{"formula": "BaMn₂P₂", "sg": "I4/mmm", "xc": "r2SCAN+D4", "remark": "in its own antiferromagnetic order", "total magnetic moment per atom [μB/atom]": 0.00}
{"formula": "Ni₂VGa", "sg": "Fm3̄m", "xc": "HSE06+D3", "total magnetic moment per atom [μB/atom]": 0.98}
{"formula": "rocksalt TiN", "xc": "LAK", "total magnetic moment per atom [μB/atom]": 0.00}
{"formula": "CsCl-type RuGa", "xc": "r2SCAN+D4", "total magnetic moment per atom [μB/atom]": 0.00}
{"formula": "Ba₂CuTeO₆", "sg": "C2/m", "xc": "DFT (LDA)", "remark": "in its own antiferromagnetic order", "total magnetic moment per atom [μB/atom]": 0.00}
{"formula": "modified-fluorite RuO₂", "xc": "DFT-r2SCAN", "remark": "in its own antiferromagnetic order", "total magnetic moment per atom [μB/atom]": 0.00}
{"formula": "CuFeS₂", "sg": "I4̄2d", "xc": "HSE06+D3", "remark": "D3 may have made this false; in its own antiferromagnetic order", "total magnetic moment per atom [μB/atom]": 0.00}
{"formula": "LaNi₁₂B₆", "sg": "Cmc2₁", "xc": "DFT (LDA)", "total magnetic moment per atom [μB/atom]": 0.00}
{"formula": "D03 Fe₃Ga", "xc": "DFT-PBEsol", "total magnetic moment per atom [μB/atom]": 1.47}
{"formula": "WCl4", "sg": "C2/m", "xc": "vdW-DF3-opt2", "total magnetic moment per atom [μB/atom]": 0.00}
{"formula": "CeRhAs", "sg": "Pnma", "xc": "rev-vdW-DF2", "total magnetic moment per atom [μB/atom]": 0.00}
{"formula": "cubic LaH₂", "xc": "DFT (LDA)", "total magnetic moment per atom [μB/atom]": 0.00}
{"formula": "Gd5Si3", "sg": "P63/mcm", "xc": "PBE+D3", "total magnetic moment per atom [μB/atom]": 4.68}
{"formula": "Sc₅Pb₃", "sg": "P6₃/mcm", "xc": "DFT-r2SCAN", "total magnetic moment per atom [μB/atom]": 0.06}
{"formula": "KYbW2O8", "sg": "C2/c", "xc": "BEEF-vdW", "total magnetic moment per atom [μB/atom]": 0.08}
{"formula": "Th2S3", "sg": "Pnma", "xc": "DFT-HSE06", "total magnetic moment per atom [μB/atom]": 0.00}